Calculated properties

We ran PBE+D3 on the (010) surface of Ga3PAs2 (Imm2) (17.8 Å film) and found that its VBM depth below vacuum is 4.97 eV.